crystal, symmetry, method, average volume per atom [Å^3/atom]
MgHf3N4, Pm-3m, HSE12s, 11